Within r2SCAN, Y<sub>2</sub>Mg<sub>3</sub>Cu<sub>4</sub> in C2/m is found to have an elastic constant (C11) of 74.4 GPa, an elastic constant (C12) of 59.9 GPa, an elastic constant (C13) of 50.9 GPa, an elastic constant (C22) of 94.3 GPa, an elastic constant (C23) of 61.4 GPa and an elastic constant (C33) of 103 GPa.
Within r²SCAN+rVV10, C2H7B7ClIP2 in P21/c is found to have a calculated band gap of 3.57 eV.
CrHCl<sub>4</sub> in C2/c was studied in r²SCAN+U+rVV10, where its effective density of valence states at 300 K equals 1.1e+21 per cm³ and its distance to the next valence band of its spin equals 0.00 eV.
Within r2SCAN, RbBa<sub>2</sub>ReO<sub>6</sub> in P2<sub>1</sub>/c is found to have a mean Bader charge (Rb) of 0.84 e, a mean Bader charge (Ba) of 1.62 e, a mean Bader charge (Re) of 3.12 e and a mean Bader charge (O) of -1.20 e.
Within r2SCAN, Fe<sub>3</sub>Ni in Immm is found to have a net magnetic moment of 2.31 μB/atom.
V<sub>2</sub>O<sub>3</sub>F<sub>3</sub> in P1 was studied in r²SCAN+U, where its mean electron effective mass equals 3.00 m_e.
LiTlTcF6 in P-31c was studied in r2SCAN, where its sizes of spin moments (with spin-orbit coupling, Tc) equals 1.73 μB.
Mg4IrAu3 in P4/mmm was studied in r2SCAN, where its electrons per atom (filled shells, Ir 5d) equals 8.6, its band centre from the Fermi level (filled shells, Ir 5d) equals -2.15 eV, its electrons per atom (filled shells, Au 5d) equals 9.8 and its band centre from the Fermi level (filled shells, Au 5d) equals -5.05 eV.
Li(XeF<sub>2</sub>)<sub>3</sub>(AsF<sub>6</sub>) in P2<sub>1</sub> was studied in r²SCAN+rVV10, where its electron mass within layers equals 2.3 m_e, its electron density of states mass equals 3.9 m_e, its effective density of conduction states at 300 K equals 1.9e+20 per cm³, its distance to the next conduction band equals 0.00 eV, its hole mass equals 43 m_e and its hole mass within layers equals 48 m_e.
Ca<sub>3</sub>Cu<sub>2</sub>O<sub>4</sub>Br<sub>2</sub> in I4/mmm was studied in r²SCAN+U+rVV10, where its energy above hull equals 0.0 meV/atom and its density equals 4.52 g/cm³.
YNi<sub>4</sub>B in P6/mmm was studied in r2SCAN, where its absorption of a small sphere in water (400 to 700 nm) equals 17 μm²/μm³ and its absorption of a small sphere in water (700 to 1350 nm) equals 4.5 μm²/μm³.
MoCrIr<sub>2</sub> in P4/mmm was studied in r2SCAN, where its mean Bader charge (Mo) equals 0.89 e, its mean Bader charge (Cr) equals 0.95 e and its mean Bader charge (Ir) equals -0.92 e.
Within r2SCAN, VFe<sub>5</sub>Al<sub>4</sub> in P4/mmm is found to have a nearest neighbours (V–Fe) of 2.39 Å and a nearest neighbours (Fe–Al) of 2.48 Å.
ScCuZn2 in Cmcm was studied in r2SCAN, where its electrons per atom (filled shells, Sc 3d) equals 2.1, its band centre from the Fermi level (filled shells, Sc 3d) equals -1.89 eV, its electrons per atom (filled shells, Cu 3d) equals 9.7, its band centre from the Fermi level (filled shells, Cu 3d) equals -3.52 eV, its electrons per atom (filled shells, Zn 3d) equals 10 and its band centre from the Fermi level (filled shells, Zn 3d) equals -7.41 eV.
Within r2SCAN, MgPd<sub>2</sub>Sn in Fm-3m is found to have a mean Bader charge (Mg) of 1.62 e, a mean Bader charge (Pd) of -0.97 e and a mean Bader charge (Sn) of 0.32 e.
Within r2SCAN, MgRhGa<sub>2</sub> in Cmcm is found to have a mean Bader charge (Mg) of 1.59 e, a mean Bader charge (Rh) of -1.41 e and a mean Bader charge (Ga) of -0.09 e.
Within r2SCAN, ordered Cu<sub>4</sub>Se<sub>0.5</sub>S<sub>2.5</sub> in F-43m is found to have an interband ε2 (0.5 eV) of 53, an interband ε2 (0.75 eV) of 62, an interband ε2 (1 eV) of 21, an interband ε2 (1.25 eV) of 3.8, an interband ε2 (1.5 eV) of 1.3 and an interband ε2 (2 eV) of 0.97.
Within HSE06, YbIn<sub>2</sub>O(BO<sub>3</sub>)<sub>2</sub> in C2 is found to have a calculated band gap of 0.00 eV.
Ba<sub>2</sub>RhPaO<sub>6</sub> in Fm-3m was studied in r2SCAN, where its energy above hull equals 0.0 meV/atom, its cohesive energy equals 6.23 eV/atom, its density equals 7.88 g/cm³ and its formation energy with spin-orbit coupling equals -2.952 eV/atom.
Within r2SCAN, Np(SeO3)2 in P21/c is found to have a sizes of spin moments (with spin-orbit coupling, Np) of 2.48 μB and a net spin moment (with spin-orbit coupling) of 2.86 μB per formula unit.
CuMnBr<sub>6</sub> in C2/m was studied in r²SCAN+U+rVV10, where its energy above hull equals 133 meV/atom and its density equals 4.55 g/cm³.
LaAg<sub>4</sub>Al<sub>8</sub> in I4/mmm was studied in r2SCAN, where its nearest neighbours (Al–Al) equals 2.66 Å, its nearest neighbours (Ag–Al) equals 2.69 Å and its nearest neighbours (La–Al) equals 3.26 Å.
Within r²SCAN shifted to the HSE06 gap, Li<sub>3</sub>NpO<sub>4</sub> in I4/mmm is found to have a refractive index at 589 nm (across c) of 1.94 and a refractive index at 589 nm (along c) of 2.07.
Ba2GeTe2Se2 in P21/m was studied in r²SCAN+rVV10, where its bulk over shear modulus equals 2.04, its longitudinal sound speed equals 3.05 km/s, its transverse sound speed equals 1.66 km/s, its mean sound speed equals 1.85 km/s, its Debye temperature equals 170 K and its minimum lattice thermal conductivity equals 0.34 W/(m K).